- (110) face of silicon with F at a coverage of 4.8 nm⁻² substituting for H in an original termination of one H per outermost atom, recoil ejection of SiF from the surface, kick along the outward normal to the group SiF as a whole, which has 3 Si-Si bonds to the surface and whose Si lies 1.29 Å below the highest atom, 1.25 nm² cell at 0 K: r²SCAN mean Si-Si anchoring bond length, pre-kick 2.35 Å, length of the group's internal Si-F bond before the kick 1.62 Å, total QTAIM charge of the group prior to recoil 0.02 e